First-principles data

Compound; Space group; Case; Theory; Remark; Result
HfTiO4 (hafnium titanium oxide); Pmc2_1, no. 26; neutral native Hf interstitial, 24-atom simulation cell; r2SCAN meta-GGA; -; "cell spin magnetic moment 0.000 μ_B; max. atomic spin moment ms 0.400 μ_B"
Ge3SiO8; Cmmm, no. 65; N-for-O substitution (site 3 of 3), 1 out of 16; vdW-DF-cx; -; "cell spin magnetic moment 1 μ_B; max. atomic spin moment ms 0.788 μ_B"
Ti2Si3C5; R3m, no. 160; P-for-Si substitution (site 2 of 3), x_P = 16.7%; DFT (PBE); doubtful; "cell spin magnetic moment 0.386 μ_B; max. atomic spin moment ms 0.208 μ_B"
Pb6SSe3Te2; P3m1, no. 156; In-for-Pb substitution (site 6 of 6), 1 out of 18; r2SCAN+rVV10; doubtful; cell spin magnetic moment 0.962 μ_B
In2AlN3 (indium aluminum nitride); P3m1, no. 156; Hg-for-Al substitution, 1 out of 4; DFT (PBE); -; "cell spin magnetic moment 0.982 μ_B; max. atomic spin moment ms 0.139 μ_B"
In6PAs3Sb2; P3m1; Cd substituting for In (site 1 of 6), 1 in 18; PBE+D3(BJ); doubtful; "cell spin magnetic moment 0.000 μ_B; max. atomic spin moment ms 0.000 μ_B"
In4TeSeS2; P3m1, no. 156; Cl-for-Te substitution, 1 out of 4; PBE+D3(BJ); doubtful; "cell spin magnetic moment 0.218 μ_B; max. atomic spin moment ms 0.015 μ_B"
HfNI; -; neutral N vacancy in a sheet, under -2% of biaxial strain in its plane, 24-atom cell; DFT (PBEsol); doubtful; "cell spin magnetic moment 0.100 μ_B; max. atomic spin moment ms 0.011 μ_B"
ScInO3; P63/mmc; neutral In vacancy, 30-atom cell; DFT (PBE); -; "cell spin magnetic moment 3 μ_B; max. atomic spin moment ms 0.264 μ_B"
wurtzite CdSe; P63mc; As substituting for Se, 1 in 18; HSE06 hybrid DFT; doubtful; cell spin magnetic moment 1 μ_B
zinc blende InN; -; neutral In vacancy defect, 32-atom simulation cell; DFT (PBE); -; "cell spin magnetic moment 3.074 μ_B; max. atomic spin moment ms 0.706 μ_B"
α-Si3N4; -; Sb-for-Si substitution (site 2 of 2), 1 out of 12; PBE+D3(BJ); -; "cell spin magnetic moment 1 μ_B; max. atomic spin moment ms 0.136 μ_B"
WVS4 (tungsten vanadium sulfide); Amm2, no. 38; neutral vanadium antisite on the W site, 24-atom supercell at -3% (10-10) epitaxial strain; HSE06 hybrid DFT; -; "cell spin magnetic moment 4.759 μ_B; max. atomic spin moment ms 0.963 μ_B"
Y2Sc2Si2O9F; P1; middle pair; r2SCAN meta-GGA; -; "cell spin magnetic moment 0.000 μ_B; max. atomic spin moment ms 0.252 μ_B"
AlOCl; Pmmn, no. 59; P-for-O substitution, 1 out of 8; rev-vdW-DF2; -; "cell spin magnetic moment 0.999 μ_B; max. atomic spin moment ms 0.291 μ_B"
Al7Te10 (aluminum telluride); R32, no. 155; Si-for-Al substitution (site 3 of 3), 1 out of 14; PBE+D3(BJ); doubtful: the moment doesn't fit the electron count, so bands are partly filled on this k-mesh; "cell spin magnetic moment 0.817 μ_B; max. atomic spin moment ms 0.119 μ_B"
ScBi2FeO6 (scandium bismuth iron oxide); R3, no. 146; Mn-for-Fe substitution, 1 out of 4; DFT (PBEsol); not the ground state; "cell spin magnetic moment 19 μ_B; max. atomic spin moment ms 3.679 μ_B"
Mo4S3Se2Te3; P3m1, no. 156; Fe-for-Mo substitution (site 2 of 4), 1 out of 12; r2SCAN+rVV10; doubtful: the moment doesn't fit the electron count, so bands are partly filled on this k-mesh; "cell spin magnetic moment 1.843 μ_B; max. atomic spin moment ms 2.068 μ_B"
PbTi3O8 (lead titanium oxide); Cmmm, no. 65; neutral Ti vacancy defect (site 1 of 2), 24-atom simulation cell; WC; -; "cell spin magnetic moment 4 μ_B; max. atomic spin moment ms 0.601 μ_B"
CaFCl; P6_3/mmc, no. 194; neutral interstitial H atom, 24-atom simulation cell; SCAN; -; "cell spin magnetic moment 1 μ_B; max. atomic spin moment ms 0.351 μ_B"
Li3MnO2F2; Cmmm, no. 65; Pt-for-Mn substitution, 1 out of 4; PBE+U; -; "cell spin magnetic moment 3 μ_B; max. atomic spin moment ms 3.836 μ_B"
CaAgAs (calcium silver arsenide); P31m, no. 157; neutral As vacancy defect (next to 6 Ag and 3 Ca), 27-atom simulation cell; r2SCAN meta-GGA; doubtful; "cell spin magnetic moment 0.003 μ_B; max. atomic spin moment ms 0.000 μ_B"
In3GaPAs3; R3m, no. 160; neutral In antisite on the P site, 32-atom simulation cell; DFT (PBE); doubtful: the moment doesn't fit the electron count, so bands are partly filled on this k-mesh; "cell spin magnetic moment 1.56 μ_B; max. atomic spin moment ms 0.210 μ_B"
Suzuki-type Li6MgCl8; Fm-3m, no. 225; neutral Cl vacancy defect (5-fold site), 30-atom simulation cell; r2SCAN meta-GGA; -; "cell spin magnetic moment 1 μ_B; max. atomic spin moment ms 0.055 μ_B"